Calculated properties

* TiPd2 (I4/mmm), (001) surface, 4.3 Å film: BEEF-vdW work function 5.02 eV
* tetragonal YSc2ZrSb2 (100) surface (I4mm), 6.2-Å-thick slab: r2SCAN+SOC (remark: doubtful: it includes the strain energy of another functional's geometry) γ_surf 1.20 J m-2
* YNiSi (I41md): PBEsol N(E) within ~0.4 eV of EF 0.723 states/eV per atom
* tetragonal YMnFeGe2 (I-4m2): PBEsol total magnetic moment per atom 0.59 Bohr magnetons per atom
* In8P5As3 (P3m1), neutral In vacancy (site 3 of 8), 48-atom cell: MGGAC (remark: doubtful: the moment doesn't fit the electron count, so bands are partly filled on this k-mesh) total spin magnetic moment of the cell 1.953 Bohr magnetons, largest single-site spin moment (m_max) 0.355 Bohr magnetons
* rhombohedral Fe3Ga2 (R-3m): PBEsol cell parameter a 4.039 Å, c 12.77 Å
* monoclinic Y2C3N6 (C2/m): MACE-MPA-0 (machine-learned potential) volume per atom 13.0 Å3/atom
* monoclinic Nb2ReWSe8 (Cm): r2SCAN-L (remark: doubtful: it includes the strain energy of another functional's geometry) energy of mixing ΔE_mix (reference states: NbReSe4 and NbWSe4, both in space group Pm) -3.673 meV per atom
* YAu2In, (11-20)-oriented slab, ~9 Å thick, indexed on the ordered crystal's axes, outermost Au replaced by Pd: PBEsol mean nearest-neighbor separation 2.781 Å, separation of the outermost nuclei along the surface normal 7.359 Å, shortest interatomic distance between a substituted site and the remainder of the film 2.690 Å
* rhombohedral In2Te3 (0001) surface (R-3c), 6.7-Å-thick slab: HSE06 conduction band minimum below the vacuum level 4.81 eV
* rhombohedral Sc4RhPd2Ag (10-10) surface (R-3m), 6.7-Å-thick slab: HSE06 calculated Eg 0.00 eV
* BaAgInP2 (C2/m), (100) surface, 12.9 Å film: PBEsol calculated Eg 0.23 eV